PET-OMat-S+D3(BJ) (machine-learned potential) gives ordered Cd0.5Hg0.5S0.5Se0.5 (space group R3m) a cell volume per atom of 27 Å^3/atom.
GGA-PBE predicts that SmCo2Sn4 (space group Cmcm) has a cell volume per atom of 21 Å^3/atom.
GGA-PBEsol gives HfZr2SiS8 (space group Pmm2) (keeping the HfZr2TiS8 lattice) a mean nearest-neighbor separation of 2.529 angstrom and an average of the 8 shortest interatomic distances from the Si site of 2.590 angstrom.
PBE+D3(BJ) gives HfVS4 (space group P-6m2) (spins alternating (10-10) planes) a magnetic moment per atom of 0.0 μB per atom.